| Crystal | Symmetry | Case | Functional | Remark | Result |
|---|---|---|---|---|---|
| Fe3Mo5Zr4 | C2/m | +1% [010] uniaxial strain | PET-OMat-S (machine-learned potential) | - | strain energy Es 0.672 meV/atom; uniaxial normal stress (compression negative) 1.334 GPa |
| PbZrO2Se | P4/mmm | at 7.5 GPa | DFT-PBEsol | - | cell volume per atom 17.5 A^3/atom |
| FeC2N2Te2 | C2/m | - | DFT (LDA) | without LO-TO splitting | highest Γ-point phonon frequency 2084 1/cm |
| NaKTaNbO6 | R3 | - | MACE-MPA-0 (machine-learned potential) | - | E_form -2.68 eV atom⁻¹ |
| Ge7Mo4Si | Pm | - | rev-vdW-DF2 | - | computed band-gap energy 0.00 eV |
| Cu2Sb2Se5 | - | two-dimensional crystal, in-plane εxx = εyy = -2% | DFT-PBE | - | computed band-gap energy 0.00 eV |
| GeSiTiZr | Pm | -1.5% isotropic strain within the (001) plane | DFT-PBEsol | - | DOS within ~0.2 eV of EF 0.283 states/eV per atom; strain energy Es 6.590 meV/atom; mean in-plane normal stress in the tension-positive convention -3.978 GPa |
| Pt4SiGe3 | Pm | - | PET-OMat-S (machine-learned potential) | - | cell volume per atom 16.4 A^3/atom |